Compound  Case  Theory  Length of the newly formed Ge–H bond in the product [Å]
hydrogen-terminated germanium (111) with one Ge-H bond per top-layer atom  etch step (*Ge)GeH2(OH) + HCl(g) → *GeH + GeH2Cl(OH)(g) (HCl breaking the last Ge-Ge back bond), computational cell spanning 1.25 nm² in the surface plane  r²SCAN+rVV10  1.54